pristine (100) surface of TiN, MoO2Br2 adsorbed on a full inhibitor layer of bis(dimethylamino)dimethylsilane (bound by SiMe2(NMe2)2 → SiC4H12N* + C2H6N*; 1.1 per nm²), 1.78 nm² supercell by r²SCAN+rVV10 -> d(Mo_ads–N_surf), shortest 2.19 Å, d(O_ads–Ti_surf), shortest 1.87 Å, Mo height of the precursor above the pristine layer's top heavy atom -0.9 Å, net Bader charge of the adsorbed molecule -1.57 e